First-principles data

At the r2SCAN level, trigonal cesium zinc bismuth fluoride CsZnBiF$_6$ in P312 (-1% (10$\bar{1}$0) biaxial strain) shows an energy relative to the unstrained structure of 0.284 meV per atom and a mean in-plane stress σ$_∥$ (positive = tensile) of -0.221 GPa.